* H impurity in the (111) Σ7 twist grain boundary of FCC Cu, solute concentration at the boundary of 1 atom/1.16 nm²: r²SCAN (remark: this method missed its lab check) solute binding energy at the most stable site relative to an interstitial site in bulk Cu, negative if bound -0.16 eV
* reaction Co(CH3C(O)CHC(CH2)O)(acac)* → Co(acac)* + CH3C(O)CHC(CH2)O* on Si-terminated CoSi2(111), acac: acetylacetonate: optB88-vdW//rev-vdW-DF2 (remark: the same calculation in rev-vdW-DF2 missed its lab check; the saddle has no imaginary mode on a rigid slab; the barrier may be too low, as DFT didn't follow the whole path) activation energy from the adsorbed reactant 0.00 eV
* Zn on Si's site near the interface of amorphous SiO2 on amorphous InGaZnO4 (model 2), 1.9 Å into the amorphous SiO2 from interface 2, at a site bonded to 4 O: HSE (remark: one site in one model) net magnetic moment (spin only) in charge state 0 0.00 μ_B, d_min of the Zn atom (bond to O, q = 0) 1.828 Å, IAO charge on the zinc atom (q = 0) 1.51 e
* Pca2₁ Hf0.5Zr0.5O2 with 12.5% La on cation sites, compensated by vacancies on 3.12% of O sites, in-plane cell vectors of the polar phase's (001) plane scaled by 0% biaxial strain, own orientation of lowest energy, one special quasi-random Hf14Zr14La4O62 cell: HSE06 on r2SCAN+rVV10 geometries (remark: not checked against measurements) calculated band gap Eg (counting any defect levels) 5.30 eV
* non-crystalline In–Ga–Zn oxide with [In]:[Ga]:[Zn] = 1:2:1, O atom (of a hydroxyl; neighbours In at 2.15 Å (which has 6 O), In at 2.36 Å (6 O), In at 2.47 Å (6 O); H at 0.972 Å; 0.97 Å from the defect) at interstitial H (charge -1; as a hydroxyl; nearest metals In at 2.7 Å, In at 2.9 Å, Ga at 3.1 Å, Ga at 3.2 Å and In at 3.2 Å): LAK ΔSCF on r2SCAN geometries (remark: a learned potential made the glass; metals trap two of the electrons, and in HSE06 such forms are almost never as stable as charge +1; includes a lasting rearrangement of the glass; without the cell's charged background, about 0.2 eV higher per unit of positive charge) O 1s BE shift vs. mean O BE of the defect-free film 1.21 eV
* decomposition of SiHCl* into SiCl* and H* over Si/Ti-terminated TiSi2(131) in the C54 phase (lattice constants ordered a < b < c): r2SCAN+rVV10//rev-vdW-DF2 (remark: not checked against measurements) ΔE of reaction with adsorbates at infinite separation 0.37 eV
* zincite (ZnO), vanadium substitutional on zinc, spin magnetic moments of 1 and 2 μB in charge states +2 and +1, respectively: HSE06 + one-dimensional multiphonon theory (remark: other routes probably dominate; such values missed their lab check badly, and real capture can be far faster) σp(T = 150 K) for direct multiphonon capture of a hole at a defect of charge +1 1.2e-21 cm², σp(T = 450 K) for direct multiphonon capture of a hole at a defect of charge +1 2.2e-20 cm², nonradiative hole capture coefficient at room temperature, direct multiphonon emission, for a centre initially in charge state +1 7.9e-14 cm³/s, Ea(σp) near 300 K, q = +1 before capture 0.06 eV
* the reaction NH3* + F* → NH2* + HF* on Pt(111): RPBE//rev-vdW-DF2 (remark: a lower minimum lies just before the saddle) reaction barrier referenced to the separately adsorbed reactants 0.43 eV
* initially bare β-Si3N4(10-10) surface after substitution of 3 Br for each of 4.5 N atoms per nm², reaction N(surface) + 3/2 Br2(g) → 3 Br(surface) + 1/2 N2(g), periodic surface cell, 1.32 nm² in area: HSE06//r2SCAN+rVV10 (remark: not checked against measurements; a rebuilt layer, which a real surface needn't reach) avg. reaction energy, zero to current coverage -3.97 eV
* insertion Si(CH3)4(g) + GeH2(g) → CH3GeH2Si(CH3)2CH3(g): ωB97M-V//ωB97X-D3(BJ) (remark: this method missed its lab check on activation energies) ΔH‡(298 K) relative to separated reactants on the singlet surface 71.4 kJ/mol
* cation-codoped polar orthorhombic HfO2 containing Sc (9.38% of cation sites) and P (9.38% of cation sites), zero stress, single Hf26Sc3P3O64 SQS, homogeneous polarization switching via Pbcm, O ions crossing the cation planes: DFT-LDA (remark: the same calculation in r2SCAN+rVV10 missed its lab check; real films switch at far lower fields) theoretical intrinsic coercivity from the steepest slope of the polarization-reversal path, forward 32.6 MV/cm, ideal coercive field from the steepest point of the switching energy profile, backward 43.8 MV/cm
* amorphous InGaZnO4 with 6.9 OH per nm², band of the bend of OH bonded to Ga and In (mixed with the Ga-O stretch of OH bonded to Ga and In; the lower in wavenumber of 2 such; one mode per cell) at the reacting site after the step O-MoO2Cl* + H2O → O-MoO2(OH)* + HCl (earlier: MoO2Cl2 binds at O-H and loses Cl as HCl), 1.2 nm² cell: r2SCAN+rVV10 (remark: such values missed their lab check in r2SCAN+rVV10; one small patch, and a learned potential made the glass; the product may have lower forms) harm. freq. 580 1/cm, harmonic frequency of the deuterated isotopologue (D replacing H) 421 1/cm